compound & symmetry & case & theory & result \\
\hline
BaBPO5 & #152 & neutral boron vacancy (VB), under boron-rich conditions & r²SCAN & formation energy of the unrelaxed defect 11.80 eV; change in net magnetisation 1 μB \\
CdZn3Te4 & #215 & cadmium vacancy (VCd) & HSE & (2+/0) thermodynamic transition level above the valence band edge 0.02 eV; (2+/0) thermodynamic transition level below the conduction band edge 2.02 eV; (0/1-) thermodynamic transition level above the valence band edge 0.45 eV; (0/1-) thermodynamic transition level below the conduction band edge 1.59 eV; (1-/2-) thermodynamic transition level above the valence band edge 0.48 eV; (1-/2-) thermodynamic transition level below the conduction band edge 1.56 eV \\